HfTiS3Se [Cm] by PET-MAD-S 1.6 (machine-learned potential) (remark: doubtful: it includes the strain energy of another functional's geometry) -> E_form -1.60 eV/atom
Zr2Ta3Cr [R-3m], +1.2% uniaxial strain along [1-100] by PET-OMAD-S (machine-learned potential) -> average volume per atom 18.4 Å³ per atom
Ti3S4SeTe [P3m1], at 4 GPa by rev-vdW-DF2 -> N(E) within ~0.2 eV of EF 0.354 states/eV per atom
V2Co4PtGeSi4 [I4mm] by GGA-PBEsol -> D_calc 8.562 g/cm^3, mean NN distance 2.413 Å, cell parameter a 3.767 Å, lattice parameter c 19.61 Å, average distance from the V site to its 13 nearest neighbors 2.697 Å
Cr4Zn2CS [P-3m1] by HSE06 (remark: not the ground state; doubtful: the cell isn't fully relaxed) -> calculated band gap Eg 0.00 eV
Na2HgSiSe3Te [Cm] by r²SCAN -> calculated band gap Eg 0.96 eV
Fe3PtNi4 [Pmmm] by EAM (force field) -> GH 57.16 GPa, Young's modulus E in the Hill approximation 153.7 GPa, ν (Hill average) 0.344, longitudinal wave velocity of the polycrystalline aggregate 4.686 km s⁻¹, polycrystalline transverse sound velocity 2.285 km s⁻¹, Debye temperature from elastic constants 340.3 K
W3CP [Cmcm] by r²SCAN-L (remark: doubtful: it includes the strain energy of another functional's geometry) -> E_form 0.06 eV/atom
Mg2Y3Al [P-3m1], on the lattice of Mg2Y3In by r²SCAN -> bulk modulus K 45 GPa
ε-Au3In, +0.75% biaxial strain in the (001) plane by r²SCAN -> longest In bond length in the first coordination shell 3.035 Å, perpendicular strain ε⊥ along the (001) normal -1.034 %
TeAs2 [P-3m1], +0.75% uniaxial strain along [1-100] by r²SCAN+D3(BJ) -> average volume per atom 24.7 Å³ per atom
Ge3S4Te2 [P3m1], +0.5% biaxial strain in the (0001) plane by rev-vdW-DF2 -> average volume per atom 22.4 Å³ per atom
YRh3B2 [P6/mmm] by r²SCAN -> C33 325.1 GPa, C44 108.3 GPa, ν (Hill average) 0.280, longitudinal wave velocity of the polycrystalline aggregate 6.542 km s⁻¹, polycrystalline transverse sound velocity 3.618 km s⁻¹, Debye temperature from elastic constants 509.0 K
InGa5P2Sb4 [P3m1], +0.75% biaxial strain in the (0001) plane by r²SCAN -> average volume per atom 27.2 Å³ per atom
Ti2FeF9 [P-3m1] by CHGNet 0.3.0 (machine-learned potential) -> bulk modulus K 79 GPa
NaF5 [I4_1/amd], at 10 GPa by G0W0+BSE -> median photon energy hν for optical transitions 1.834 eV
ScMn2P2 [I4/mmm] by r²SCAN (remark: doubtful: it relaxed to a cell whose proportions differ from the given one's by over 8%) -> average volume per atom 13.6 Å³ per atom
Cr2Ir [Cmcm], -3% biaxial strain in the (001) plane by PBEsol+DMFT -> largest local d moment surviving at long times in the paramagnet 0.463 Bohr magnetons, max. instantaneous d moment 2.096 Bohr magnetons, m*/m_band 1.401
BaPt3B [P4mm] by SCAN -> N(E) within ~0.2 eV of EF 0.449 states/eV per atom
cubic zinc telluride, +3.6% shear strain between [110] and [001] by PBEsol+D3(BJ) -> hole effective mass (harmonic mean over directions) 0.202 m_e, strain energy 3.655 meV atom⁻¹, shear stress σs 1.204 GPa; vs experiment: unstrained ZnTe (zincblende, F-43m): hole mass = 0.6 m_e
TiCo2IrSi5 [P3m1], +0.5% biaxial strain in the (0001) plane by r²SCAN -> average volume per atom 14.0 Å³ per atom
Sc3InGa2N6 [Amm2] by r²SCAN -> E_form -1.10 eV/atom
CoPtGa8 [Cmmm] by N12 -> N(E) within ~0.2 eV of EF 0.492 states/eV per atom
double perovskite strontium copper tungstate, -1.5% biaxial strain in the (100) plane by GGA-PBEsol -> calculated band gap Eg 0.00 eV
NaCl-type neptunium antimonide by MS-PBEl -> E_form 0.07 eV/atom
δ-AuSn by optB88-vdW -> bulk modulus K 66 GPa
Fr2ZrH6 [P-3m1] by r²SCAN -> C13 7.23 GPa, C33 15.68 GPa, C44 9.12 GPa, ν (Hill average) 0.236, longitudinal wave velocity of the polycrystalline aggregate 2.241 km s⁻¹, polycrystalline transverse sound velocity 1.318 km s⁻¹
Cd4GeTe5 [R-3m] by r²SCAN+SOC -> N(E) within ~0.2 eV of EF 0.210 states/eV per atom
Ti7Cu [I4/mmm] by PET-OMat-S (machine-learned potential) -> min. optical phonon freq. at Γ (imag. as negative) 101.1 cm⁻¹
Ag3TlGa2S6 [I-4] by r²SCAN -> Debye temperature from elastic constants 216.0 K
CsKGe2H6 [Pm] by GGA-PBEsol -> average electron effective mass 0.77 m_e
V5Cr4 [I4/mmm] by SOGGA (remark: doubtful: it includes the strain energy of another functional's geometry) -> E_form -0.07 eV/atom